DFT results

PBEsol gives In<sub>10</sub>N<sub>2</sub>AsP<sub>5</sub>Sb<sub>2</sub> in Pm, no. 6 a mass per unit volume of 5.442 g cm⁻³, an average nearest-neighbor distance of 2.460 Å, a unit-cell edge length a of 7.140 Å, a unit-cell parameter b of 4.107 Å, a c-axis lattice parameter of 17.33 Å and a β angle of the conventional unit cell of 97.94 degrees.
PBEsol gives a (010) slab of In-Au-Sn-Bi compound InAu<sub>2</sub>SnBi in C2/m, no. 12 (4.4 Å film) (remark: doubtful) a density of states N(E) averaged over approximately E<sub>F</sub> ± 0.2 eV of 0.418 states/eV per atom.
HSE06 gives a (110) slab of Cs<sub>2</sub>GeBr<sub>6</sub> in Fm-3m, no. 225 (3.8 Å film) a valence band maximum below the vacuum level of 7.0 eV.
HSEsol predicts that the Zr-Pd-In compound Zr<sub>12</sub>PdIn<sub>3</sub> in P4/mmm, no. 123 has a density of states N(E) averaged over approximately E<sub>F</sub> ± 0.4 eV of 0.814 states/eV per atom.
rMS-RPBEl predicts that Ba<sub>6</sub>PtAs<sub>2</sub> (barium platinum arsenide) in C2/m, no. 12 has a calculated band-gap energy of 0.0 eV.
HSE06 gives the (001) surface of Ca2BiF in P4/nmm (8.8 Å film) an average nearest-neighbor distance of 2.591 Å, a distance between the top and bottom atomic planes of the slab of 6.029 Å and a shortest interatomic contact of 2.289 Å.
TASK predicts that Pb substituting for In (next to 3 Ag and 9 In) in Ag3In4Sn in P3m1 (1 in 16) (remark: doubtful) has a density of states N(E) averaged over approximately E<sub>F</sub> ± 0.4 eV of 0.334 states/eV per atom.
PBEsol gives the (110) surface of Ti4FeRh in P4/mmm (8.5 Å film) a surface energy of 2.2 J m⁻².
PBEsol gives the (001) surface of ScFeGe in I4/mmm (12.5 Å film) a surface energy of 0.8 J m⁻².
PBEsol predicts that Zr<sub>2</sub>TiN<sub>2</sub> (zirconium titanium nitride) in C2/m, no. 12 has a density of states N(E) averaged over approximately E<sub>F</sub> ± 0.4 eV of 0.458 states/eV per atom.
r2SCAN+D3(BJ) gives a tantalum-on-copper substitution (Ta<sub>Cu</sub>) in Heusler TiCu<sub>2</sub>Al (1 in 16) a substitution energy of 1.6 eV.
HSE03 predicts that a (010) slab of Ga<sub>5</sub>PAs<sub>3</sub>Sb in Imm2, no. 44 (4.0 Å film) has a calculated band-gap energy of 1.5 eV.
HSE06 gives GaAl<sub>5</sub>N<sub>5</sub>P in Cm, no. 8 a calculated maximum bandgap in the neighbourhood of the Fermi energy of 1.557 eV and a calculated gap between the highest occupied and lowest unoccupied levels of 1.557 eV.
r2SCAN-L predicts that a sulfur-on-antimony substitution (S<sub>Sb</sub>) in In<sub>7</sub>As<sub>5</sub>Sb<sub>2</sub> in C2/m, no. 12 (1 in 4) (remark: doubtful: it includes the strain energy of another functional's geometry) has a substitution energy of -1.6 eV.
MACE-MPA-0+D3(BJ) (machine-learned potential) predicts that Ag<sub>2</sub>CdP<sub>2</sub>S<sub>6</sub> in C2/c, no. 15 has an average volume per atom of 21 Å3/atom.
r2SCAN+SOC gives a (001) slab of Y<sub>2</sub>PtSi (yttrium platinum silicide) in P2<sub>1</sub>/m, no. 11 (14.6 Å film) a work function φ of 2.3 eV.